1. InGaZnO4 (space group P2/m), point defect Au(Ga), with its cations ordered, net spin 1 μB at charge +1 and 0 μB at charge 0: hybrid DFT (HSE06) configuration coordinate displacement ΔQ for the +1/0 transition 2.52 amu^½ Å, largest atomic displacement between the +1 and 0 charge states 0.19 Å
2. BuNH2 adsorbed on hydroxylated monoclinic HfO2(-111), with 2.3 terminal OH and 2.3 bridging OH per nm², coverage 0.76 per nm², intact: HSE06-D3//r²SCAN+rVV10 (remark: not checked against measurements) energy of adsorption, negative when adsorption is favorable -1.78 eV